Computed values

Within PET-OMat-S (machine-learned potential), trigonal Rh9Ta2Zr (P-3m1) (+2% uniaxial strain along [11-20]) is found to have a volume of 15.1 Å3/atom.
Within DFT-PBEsol, tetragonal Li4Cs2Br5Cl (I-42m) (+3.6% shear strain between [100] and [001]) (remark: without LO-TO splitting) is found to have a top zone-centre optical mode of 377 cm-1.
Within DFT-PBEsol, BaCaPd2Al4 (Amm2) is found to have a heat of formation of -0.60 eV per atom.
orthorhombic GaAl2Mn6V3 (Immm) was studied in DFT-PBEsol (remark: doubtful), where its heat of formation equals -0.30 eV per atom.